Simulation summary

r²SCAN+rVV10 run on AgZnBr3 [C2/m] finished: calculated bandgap = 2.3 eV
HSE06 run on Rb2KHg2Cl7 [I4/mmm] finished: calculated bandgap = 1.6 eV
HSE06 run on GaV2O5 [C2/c] finished: calculated bandgap = 2.0 eV
HSE06 run on Cs2PuSe2Cl2 [I4/mmm] finished: calculated bandgap = 0.0 eV
HSE06 run on CuCo4InSe8 [F-43m] finished: calculated bandgap = 0.9 eV
HSE06 run on NaTl(BF4)2 [P-3] finished: calculated bandgap = 7.4 eV
HSE06 run on Ga2TeS2 [Cc] finished: calculated bandgap = 2.5 eV
r2SCAN run on BaGa(PO4)2 [C2/m] finished: calculated bandgap = 0.0 eV
r²SCAN+rVV10 run on Li2Ba2BiP [P-6m2] finished: calculated bandgap = 0.9 eV
r²SCAN+rVV10 run on NaYbCl4 [P2/c] finished: calculated bandgap = 0.6 eV
HSE06 run on Y2Te5O13 [P-1] finished: calculated bandgap = 4.2 eV
r2SCAN run on Ti3TaIn2C2 [P3m1] finished: calculated bandgap = 0.0 eV